* HfNb$_2$B$_4$ (Immm): r2SCAN+DMFT at 600 K with a fixed double counting share of the density of states projected onto magnetic ions at the poorer gap edge in dynamical mean-field theory (0 if there is no gap or a wide band sets it) 0.00 %